rev-vdW-DF2 gives the decomposition of surface-bound (CH3)2NNH2 to surface-bound CH3N(CH2)NH2 and H on Rh(111) with 7.9 coadsorbed NH per nm² (1.01 nm² of surface per periodic cell) (remark: the barrier may be too high, as the path starts above the reactants' lowest state) a C-H bond length in the transition state (breaking bond) of 1.64 angstrom, an abs(ν_imag) at the TS, rigid slab of 903 1/cm, a q_ads(TS), net Bader charge of 0.03 e and a ZPE correction to the forward barrier of -0.16 eV. rev-vdW-DF2 gives the reaction Ir(cod)(Cp)* → Ir(cyclo[CCHCHCHCH])(cod)* + H* on Ir(111) precovered with 5.6 CO per nm² (1.61 nm² cell, cod: 1,5-cyclooctadiene) (remark: the barrier may be too low, as DFT didn't follow the whole path) a C-H bond length in the transition state (breaking bond) of 1.36 angstrom, an abs(ν_imag) at the TS, rigid slab of 301 1/cm, a q_ads(TS), net Bader charge of 0.47 e and a ZPE correction to the forward barrier of -0.08 eV.